1. thermal ALD of CuAl2 on Al/Cu-terminated θ-CuAl2(101) from [Cu(iPr-amd)]2, then AlH3(N(CH3)3), doses: 10 Pa for 2 s then 100 Pa for 10 s, with 5 s purges, iPr-amd: N,N'-diisopropylacetamidinate: a mean-field microkinetic model on RPBE//rev-vdW-DF2 (worse than guessing on published processes) (remark: this model missed its lab check; growth from the precursor alone may be false; the precursor already loosens a ligand as it lands; the model has no sink for the precursor's carbon, so any that stays limits growth; saturation is unsure, as dense layers rebuild the surface; the cycles deposit an excess of the co-reactant's metal, off the film's composition; the amount may depend on the film's assumed reach; the co-reactant alone keeps depositing its own metal) net Al growth per cycle (300 °C) 1100 atoms/nm², net Cu growth per cycle (300 °C) 9.1 atoms/nm²